Computed values

Compound & Symmetry & System & Method & Remark & Result \\
\hline
Ti & P6$_3$/mmc & helium diffusing interstitially & r²SCAN+rVV10 on rescaled r²SCAN geometries & not checked against measurements & classical (001) in-plane migration barrier (no ZPE) 0.36 eV; diffusion barrier in the (001) plane with r2SCAN zero-point correction 0.30 eV \\
TiAl$_3$ & I4/mmm & argon diffusing interstitially, resting state: Ar_Al + kicked-out Al & r²SCAN+rVV10 on rescaled r²SCAN geometries & not checked against measurements; the lowest interstitial has a host atom off its site, which may take a high barrier to reach; in the undisturbed crystal it would dissolve less, bind to vacancies much more strongly and perhaps move faster; reaching this path from the most stable site may cost more & classical (001) in-plane migration barrier (no ZPE) 1.39 eV; diffusion barrier in the (001) plane with r2SCAN zero-point correction 1.39 eV \\
NbB$_2$ & P6/mmm & oxygen diffusing interstitially & r2SCAN meta-GGA & not checked against measurements; the real crystal is probably full of vacancies, unlike this ideal one & classical (001) in-plane migration barrier (no ZPE) 0.97 eV; energy barrier to diffusion parallel to the (001) plane including zero-point vibrational energy 0.93 eV \\